Calculated properties

formula, space group, functional, remark, E_f [eV atom⁻¹], experiment
GaPO4, I-4, WC, -, -2.12, "GaPO4 (trigonal, P3121): formation enthalpy -1413 kJ/mol"
Na2HgSnSe2S2, C2, DFT (LDA), doubtful: it includes the strain energy of another functional's geometry, -0.67, -
Pb3Cl3I2Br, R3, DFT (LDA), -, -1.14, -
Sc2Se3, P2_1/m, optB88-vdW, doubtful: it includes the strain energy of another functional's geometry, -1.76, -
TaAgPtPd, I-4m2, DFT (LDA), -, -0.29, -
Mg3Cd2Se5, R-3m, MACE-MPA-0 (machine-learned potential), -, -0.92, -
KLiSnS2, C2/m, DFT-HSE06, -, -1.03, -
Zr3Au3Cu2, P-62m, DFT-HSE06, -, -0.36, -
GaSn2, C2/m, PET-OMat-S (machine-learned potential), -, 0.06, -
Nb2SbAu9, P-3m1, r2SCAN+D3(BJ)-ATM, "doubtful: a missing or small moment may come from starting with too little spin, or none", 0.16, -
ZrIrCuIn, F-43m, LDA+SOC, -, -0.44, -
HgP2, Pna2_1, SOGGA, doubtful: it includes the strain energy of another functional's geometry, 0.02, -
Mg4ZnO5, I4/m, SCAN, doubtful: it includes the strain energy of another functional's geometry, -2.78, -
W2CSi, Pmc2_1, PET-MAD-S 1.6 (machine-learned potential), -, 0.26, -
Na3LiCu4S4, C2/m, r2SCAN+D3(BJ), -, -0.84, -
HfPd2Au, I4/mmm, PET-OMat-S (machine-learned potential), -, -0.76, -
RhIr2, P-3m1, PET-OMat-S (machine-learned potential), -, -0.02, -
NaHSe, P2_1/m, AM05, -, -0.64, "NaHSe (II, R-3m): formation enthalpy -27.8 kcal/mol, or -0.402 eV/atom"
Al5Si, Cmmm, DFT-HSE06, doubtful: it includes the strain energy of another functional's geometry, 0.10, -
Y4PSb3, Cmmm, DFT-r2SCAN, -, -1.49, -
Sc2HfAg, P4/mmm, MS2, doubtful: it includes the strain energy of another functional's geometry, -0.12, -
TaPtRhZn, I-4m2, r2SCAN+rVV10, -, -0.67, -
YAgSi, P-62m, OFR2, -, -0.64, -
Ag2Pt5, I4/mmm, PET-MAD-S 1.6 (machine-learned potential), -, -0.01, -
MgHg2Pb2S5, Imm2, DFT-r2SCAN, -, -0.58, -
Mo3IrRuAl3, P3m1, DFT-HSE06, doubtful: it includes the strain energy of another functional's geometry, -0.37, -
Ag2PSe4, I-42m, DFT (LDA), doubtful: it includes the strain energy of another functional's geometry, 0.15, -
CsRb3Cu2O4, Amm2, BEEF-vdW, doubtful: it includes the strain energy of another functional's geometry, -1.08, -
ScTa2, Fd-3m, DFT-r2SCAN, -, 0.24, -
KAgSnF6, P312, DFT (LDA), doubtful: it includes the strain energy of another functional's geometry, -2.43, -
BaYTe2, P4/mmm, MACE-MPA-0 (machine-learned potential), -, -1.41, -
CdAu2Ag6Zn3, C2/m, SOGGA, -, -0.08, -